DFT results

Q: What does HSE06 give for LiFeF₄ (Cmmm) (-0.8% [100] uniaxial strain)?
A: The longest distance from Fe to its first shell of neighbours is 1.984 Å and the mean transverse strain is 0.168 %.

Task: estimate the r²SCAN result for MnFeB₂ (Amm2) ((001) in-plane biaxial strain of +4.5%).
Answer: longest distance from Fe to its first shell of neighbours 2.259 Å and strain normal to the (001) plane -1.792 %